Computed values

amorphous HfO2 with a surface OH density of 6.7 nm⁻², C atom (bonded to 3 H and Al; C-Al 1.96 Å) of intact adsorbed AlMe2Cl, surface coverage 0.84 nm⁻² by HSE06 ΔSCF on r²SCAN+rVV10 geometries (remark: not checked against measurements; one small patch, and a learned potential made the glass) -> core-level C 1s binding-energy shift (relative to C bonded to 3 H and Al in gaseous AlMe2Cl) -2.36 eV
amorphous SiO2 with 4.1 OH per nm², C atom (in C6H16HfN2; bonded to 2 H, N and C; one of 2 alike) of the adsorbed product of the step O-H* + O-Hf(NEtMe)3* → (O)2Hf(NEtMe)2* + HNEtMe (earlier: Hf(NEtMe)4 binds at O-H and loses NEtMe as HNEtMe), coverage 0.69 per nm² by PBEsol ΔSCF on r²SCAN+rVV10 geometries (remark: not checked against measurements; one small patch, and a learned potential made the glass; the surface is metastable, as it has a lower form; the product may have lower forms) -> core-level C 1s binding-energy shift (relative to C bonded to 2 H, N and C in gaseous Hf(NEtMe)4) 0.17 eV